Computed values

Q: What does DFT-PBEsol give for orthorhombic Ag2CaCu2Si4Sr (C222, No. 21)?
A: The volume per atom is 17.7 Å3/atom.

Task: estimate the DFT-r2SCAN result for orthorhombic intermetallic V2Zn5In (C222, No. 21) (remark: without LO-TO splitting).
Answer: ω_max(Γ) 243 cm⁻¹